Computed values

- V4Mn3GdO12 [Im-3]: r2SCAN D_calc 5.84 g/cm^3, signed distance to the hull of all other phases (positive above) 23 meV/atom, crystal binding energy relative to isolated atoms 5.94 eV atom⁻¹, DOS(EF) 0.41 per eV per atom